Calculated properties

Crystal	Symmetry	System	Functional	Remark	Result
amorphous InGaO_x (In/Ga = 1/2)	-	In atom (bonded to 6 O; 3.79 Å from the defect) at an O vacancy holding two H (charge +2; as one H on metal and a hydroxyl; the missing O was bonded to 3 Ga; nearest metals Ga at 2.0 Å, Ga at 2.1 Å, Ga at 2.3 Å, Ga at 2.8 Å and Ga at 3.1 Å)	r2SCAN meta-GGA	such values missed their lab check, which had only other elements; a learned potential made the glass	¹¹⁵In nuclear quadrupole coupling constant (C_Q) -249 MHz; η (EFG) 0.60
Sb in place of one Sc atom 2.6 Å below the Sc-terminated ScSi(010) surface	-	axes c < a < b	rev-vdW-DF2	-	height of the antimony atom over the uppermost atoms of the pristine surface -2.97 Å; Δr(Sb) relative to the lattice site 0.34 Å; minimum Sb–Si interatomic distance 2.64 Å; AIM atomic charge q_Sb -0.24 e; greatest distance moved by a host atom 0.22 Å
V_O with NH added near the interface between amorphous SiO₂ and β-Ga₂O₃(2̄01)	-	interface 1, 1.0 Å deep in β-Ga₂O₃	HISS	one site in one model; the passivant doesn't stay bonded at the defect; includes a wider rearrangement of the stack; an unsure charge correction; the same calculation in HSE06 missed its lab check	(+6/0) defect level above EV of β-Ga₂O₃ 2.18 eV
ordered Ga₀.₈₇₅Al₀.₁₂₅As	F4̄3m	Auᵢ center, alloy with an ordered atomic arrangement	r2SCAN with HSE06 band edges	a lower state may be missing; spin-orbit coupling matters here, and is left out; less sure for a partly filled d or f shell	(+1/−1) charge transition level above the VBM 1.20 eV; (+1/−1) charge transition level below the CBM 0.28 eV
pristine anatase TiO₂(101)	-	surface Ti atom (bonded to 5 O, and to N of the adsorbate; 0.8 Å below the adsorbate-free surface's top heavy atom) beside intact adsorbed N2O, areal coverage of 0.86 per square nanometer	PBEsol ΔSCF on r2SCAN+rVV10 geometries	less sure for a transition metal in a compound	XPS chemical shift of Ti 2p3/2 from the substrate component -0.01 eV
lone Al adatom at a square-microfaceted A step on Au(111)	-	-	r2SCAN+rVV10	this method missed its lab check on metal adatoms; the adatom is metastable, as it's lower once it enters or rearranges the surface	atomic adsorption energy at the ascending step edge, relative to the free atom (negative if bound) -4.574 eV
monoclinic HfO2	P21/c	Mn on Hf's site, charge -2, 5 unpaired electrons, no free-carrier scattering, 1e20 defects/cm³, averaged over directions	PBEsol (partly with r2SCAN force constants) + T-matrix and Boltzmann transport	the same calculation in r2SCAN missed its lab check on dopants that give free carriers; the defect's scattering is probably a little low; leaves out scattering by the defect's spin or reorientation; the host's anharmonic force constants fit less well than usual	phonon heat conductivity at a temperature of 200 K 17.0 W m-1 K-1; phonon heat conductivity at a temperature of 400 K 8.54 W m-1 K-1; phonon heat conductivity at a temperature of 600 K 5.90 W m-1 K-1
Si	Fd-3m	Ta on Si's site at the Frank partial of vacancy type, Burgers vector 1/3⟨111⟩, line along ⟨110⟩, fault plane (111), core structure: 5/7 ring, with every atom fourfold, one defect per 15.4 Å of line	HSE06 on r2SCAN geometries	the same calculation in r2SCAN missed its lab check	Eb to the dislocation (Eb > 0 attractive), EF − E_VBM = 0.17 eV 2.21 eV; Eb to the dislocation (Eb > 0 attractive), EF − E_VBM = 0.92 eV 2.13 eV
monoclinic zirconium dioxide	-	nearest-neighbor N(O)–Y(Zr) pair, charge +1, spin 1/2, on the O site with 3 Zr at a mean 2.09 Å, about C1 symmetry, nucleus: O with 3 Zr at 2.08 to 2.17 Å, 2.63 Å from the atom with the most spin	HSE06 hybrid DFT	-	PAW-sphere p spin population of the atom 0.023 electrons
surface Al(C₂H₅)₃ splitting into Al(C₂H₅)₂ and C₂H₅, all adsorbed, on Al/Co-terminated CoAl(110) precovered with 4.4 C₂H₅ per nm²	-	0.91 nm² of surface per periodic cell	RPBE//rev-vdW-DF2	an adsorbed state may be short-lived; it may split as it lands; the layer rearranges into a higher form than its reference, and a lower one may exist; getting through the layer probably has a higher barrier; the reactant is unbound in this method, so this means little	reaction barrier measured from the adsorbed reactant 1.89 eV
amorphous GaZnO_x (Ga/Zn = 1/2)	-	O atom (bonded to 4 Zn at 1.86 to 2.08 Å), defect-free, melt-quenched sample 6	LAK on r2SCAN geometries	such values missed their lab check; a learned potential made the glass	¹⁷O C_Q 3.24 MHz
p(2×2)-O on Ru(0001) at a quarter monolayer in hcp hollows	-	band of the antisymmetric C-H stretch of CH3 bonded to O (2 modes per cell) at the reacting site after the step MeOH → OMe* + H* (MeOH dissociates at a bond to H), cell covering 1.0 square nanometres	r2SCAN+rVV10	the product may have lower forms	d_avg of the bonds involved in the stretching mode 1.093 Å; longitudinal Cartesian force constant between the bonded atoms 30.1 eV/Å²
diffusion of the Mo self-interstitial along the coincidence interface of tetragonal MoSi2(110) with Ta-terminated WC-type TaN(0001)	-	4:9 coincidence cell, rotation angle 0.1°, TaN strained by 2.8% and 2.5%	RPBE	the same calculation in r2SCAN missed its lab check; an idealized interface; may depend on the cell's width; the defect's lowest form includes an antisite, and might come apart; a path might leave an antisite behind	activation energy for migration along [1̄11] 2.41 eV; migration energy barrier for the in-plane direction perpendicular to [1̄11] 2.56 eV; excess migration barrier over bulk for the easiest direction 1.15 eV; migration barrier in the easiest direction minus the bulk's, plus the segregation energy -2.19 eV
the reaction Hf(NH)Br3* + H* → Hf(NH)Br2* + HBr* on Hf/N-terminated HfN(100)	-	-	harmonic transition-state theory on rev-vdW-DF2	this method missed its lab check on barriers; close to its periodic image, so may depend on the cell's size; freeing the products takes more than this barrier; the path's real top is probably higher; probably too high; only an estimate, as no saddle converged; a reactant or product has no intact minimum	log10 of the forward rate constant in s⁻¹ at 200 °C, per site at unit coverages -15.6; log10 of the forward rate constant in s⁻¹ at 300 °C, per site at unit coverages -10.3; log10 of the forward rate constant in s⁻¹ at 400 °C, per site at unit coverages -6.6
TS1 for In–O cleavage by HF in the In₂O₃ cluster model InCl₂(H₂O)-OIn(OH)₂(H₂O) in aqueous solution	-	3 further explicit waters, etchant at 1 mol/L, a path on which the metal first binds the new group; at this point: In-F forms	ωB97M-V/SMD//B3LYP-D4	-	Wiberg bond order (WBO) of the indium–oxygen bond to the leaving group 0.37; central In atomic charge (IAO) 1.32 e; IAO-derived partial atomic charge on the O being displaced -0.89 e; Wiberg bond index of the forming In–F bond 0.12
ordered Mg₀.₁₂₅Zn₀.₈₇₅Se	F4̄3m	Feᵢ center, alloy with an ordered atomic arrangement	r2SCAN with HSE06 band edges	a lower state may be missing; such peaks were too low in GaN	emission peak energy for radiative electron capture in charge state +2 1.00 eV
Mg-Ge co-doped wurtzite GaN with 8.33% Mg and 8.33% Ge on the cation sites	-	zero stress, single Ga₄₀Mg₄Ge₄N₄₈ SQS, lowest-energy unconstrained switching path found, 48 f.u. reversed	r2SCAN meta-GGA	not checked against measurements	activation barrier for ferroelectric switching 105.3 meV per formula unit
pristine GaAs(110)	-	N atom (bonded to 2 C and Sn; one of 2 alike) of intact adsorbed Sn(NMe2)4, areal coverage of 0.74 per square nanometer	r2SCAN+rVV10	partly dissociated, with a bond stretched by over 18%	shortest N-C bond distance 1.43 Å; max. N-C bond distance 1.45 Å; N–Sn bond length 2.07 Å; height relative to the topmost heavy atom of the surface before adsorption 2.4 Å
A-lanthana	-	nearest-neighbor Si(La)–Va(O) pair, q = +3, at 4-, 6- and 4-fold coordinated O sites, C1 symmetry	PBEsol at r2SCAN's lattice	-	interatomic distance d_Si–O from the defect Si, averaged over 4 adjacent O atoms 1.679 Å
Si dangling bond with three O back-bonds plus an added S atom near the interface between SiO₂ and Si(110)	-	4.3 Å into the a-SiO₂ from interface 2	HSE06 hybrid DFT	one site in one model	net spin polarization N↑ − N↓ in charge state -1 0.00 μB; distance from the S atom to its nearest bonded neighbor, Si, in the -1 charge state 1.973 Å; atomic charge of S in the intrinsic atomic orbital basis, charge state -1 -0.76 e
amorphous InGaO_x (In/Ga = 3/1)	-	O atom (neighbours In at 2.07 Å (which has 6 O), In at 2.14 Å (6 O), In at 2.15 Å (5 O), In at 2.61 Å (7 O); 2.58 Å from the defect) at interstitial H (charge -1; as H on metal; nearest metals In at 1.9 Å, In at 1.9 Å, In at 2.4 Å, In at 3.1 Å and In at 3.2 Å)	LAK on r2SCAN geometries	such values missed their lab check; a learned potential made the glass; usually not the lowest form at this charge	¹⁷O C_Q 1.71 MHz; η (EFG) 0.34
(111) face of bare aluminum	-	ordered monolayer of the thiol C18H38S (R-SH → RS* + ½ H2, R = octadecyl), surface density 4.15 molecules per nm², 2 in each cell	rev-vdW-DF2	this kind of calculation missed its lab check; such changes were mostly too negative; a thicker slab binds a little more weakly	work function change upon coating -0.95 eV
Co(acac)2 adsorbed on Co/Si-terminated CoSi(100) precovered with 1.9 acac per nm²	-	1.56 nm² cell, acac: acetylacetonate	rev-vdW-DF2	-	longest C–C bond in the adsorbed species 1.50 Å; maximum Co-O bond length within the adsorbate 1.85 Å; intra-adsorbate C–O bond length 1.29 Å
gas-phase dissociative ionization e⁻ + PhCF3 → C7H5F2⁺ (SMILES F[C](F)c1ccccc1) + F + 2 e⁻	-	parent molecule: trifluoromethylbenzene	CCSD(T)//ωB97X-D3(BJ)	-	0 K thermochemical threshold energy 12.06 eV
amorphous GaZnO_x (Ga/Zn = 5/1)	-	O atom (bonded to 3 Ga; 3.65 Å from the defect) at an O vacancy holding two H (charge +2; as one H on metal and a hydroxyl; the missing O was bonded to 3 Ga; nearest metals Ga at 1.9 Å, Ga at 2.0 Å, Ga at 2.1 Å, Zn at 3.0 Å and Ga at 3.1 Å)	LAK on r2SCAN geometries	such values missed their lab check; a learned potential made the glass	¹⁷O C_Q 5.16 MHz
amorphous GaZnO_x (Ga/Zn = 1/1)	-	Zn atom (bonded to 5 O; to 6 O without the defect; 3.68 Å from the defect) at interstitial H (charge -1; as H on metal; nearest metals Zn at 1.7 Å, Zn at 1.7 Å, Ga at 2.6 Å, Ga at 3.0 Å and Zn at 3.4 Å)	r2SCAN meta-GGA	not checked against measurements; a learned potential made the glass; the structure isn't a minimum in HSE06; usually not the lowest form at this charge; without the cell's charged background, about 0.2 eV higher per unit of positive charge; with the core hole its sign may differ	Zn 1s BE shift (initial state only) vs. mean Zn BE of the defect-free film -0.07 eV; Zn 1s BE shift (initial state only, same atom, defective minus pristine) 0.10 eV
gallium(III) nitride (GaN)	-	nearest-neighbor Li(Ga)–Sc(Ga) pair, total magnetic moment 2 μB for q = 0 and 1 μB for q = -1	HISS	the spin is unsure; such values missed their lab check	vertical emission energy for radiative capture of an electron by the defect in charge state 0 2.18 eV; vertical photoionisation energy for electron release from charge state -1 3.82 eV; vertical emission energy for recombination of a valence band hole with the defect in charge state -1 0.24 eV; E_opt (vertical), hole photoionization to the valence band from charge 0 1.88 eV
amorphous InZnO_x (In/Zn = 1/5)	-	Zn atom (bonded to 4 O at 1.90 to 2.07 Å), defect-free, melt-quenched sample 5	LAK on r2SCAN geometries	such values missed their lab check; a learned potential made the glass	⁶⁷Zn NQCC (C_Q) 25.2 MHz
4H-silicon carbide	-	nearest-neighbor B(Si)–B(Si) pair, 4H polytype, charge 0, C1 symmetry, local vibrational mode: the 2nd highest of 4, mostly of atoms other than the defect's B and B, in a phonon gap	PBEsol at r2SCAN's lattice	its lab check passed, but had no case like this	harmonic frequency 710 cm-1
clean (111) surface of iridium	-	band of the Ge-H stretch of GeH3 bonded to Ir (2 modes per cell) at the reacting site after the step GeH4 → GeH3* + H*, cell covering 1.0 square nanometres	r2SCAN+rVV10	the product may have lower forms	d_avg of the bonds involved in the stretching mode 1.537 Å; longitudinal Cartesian force constant between the bonded atoms 14.8 eV/Å²
fluorinated beta-Ga₂O₃(010), 11.6 F/nm²	-	reaction Ga(acnac)2* + F* + Hacnac(g) → Ga(acnac)3* + HF(g) (acnac = 4-iminopent-2-en-2-olate) at a top Ga atom (originally bonded to 3 F and 2 O), simulation cell with a 1.37 nm² cross-section parallel to the surface	rev-vdW-DF2//r2SCAN+rVV10	not checked against measurements; a state may be metastable; the surface is metastable, as it has a lower form	ΔE of ligand uptake -0.40 eV
ordered Hf₀.₅Zr₀.₅O₂	Pc	Cr(Hf) center, polar orthorhombic phase, Hf and Zr in alternate (001) planes, charge -1, spin 3/2, about C1 symmetry, nucleus: O with 1 Cr at 2.10 Å, 2 Zr at 2.13 to 2.30 Å and 1 Hf at 2.24 Å, 2.1 Å from the atom with the most spin	HSE06 hybrid DFT	-	isotropic hyperfine interaction with the oxygen-17 nucleus 2.51 MHz; anisotropic part b of the ¹⁷O hyperfine interaction (A∥ = a_iso + 2b) 0.94 MHz; ∫(ρ↑ − ρ↓) dV over the atom's Voronoi cell 0.006 electrons; spin-up minus spin-down s occupation in the atom's PAW sphere -0.001 electrons; PAW-sphere p spin population of the atom -0.010 electrons